DFT results

ordered Ga0.75Al0.25P (space group P-43m, cubic), Ta-on-Ga substitution (Ta_Ga), an ordered alloy
functional: DD-RSH-CAM
distance from the Ta atom to its nearest neighbour, P (charge +2): 2.39 Å
displacement of the Ta atom from the lattice site (charge +2): 0.02 Å
distance from the Ta atom to its nearest neighbour, P (charge +1): 2.41 Å
displacement of the Ta atom from the lattice site (charge +1): 0.01 Å
distance from the Ta atom to its nearest neighbour, P (charge 0): 2.42 Å
displacement of the Ta atom from the lattice site (charge 0): 0.01 Å